Calculated properties

r2SCAN+U shifted to the HSE06 gap gives Cu2Co(AsO4)2 in P-1 a long-wavelength index of refraction of 1.90, a high-frequency dielectric constant ε∞ of 3.60, an index of refraction at 589 nm of 1.95, a long-wavelength birefringence of 0.151, a Δn(589 nm) of 0.187 and a reciprocal dispersive power of 22. r2SCAN shifted to the HSE06 gap gives SbBO4 in I41/amd a long-wavelength index of refraction of 1.95, a high-frequency dielectric constant ε∞ of 3.81, an index of refraction at 589 nm of 1.99, a long-wavelength birefringence of 0.008, a Δn(589 nm) of 0.001 and a reciprocal dispersive power of 40.